crystal, space group, functional, hole effective mass (harmonic mean over directions) [mₑ]
ZnNaCsS₂, C2/c, GGA-PBEsol, 0.786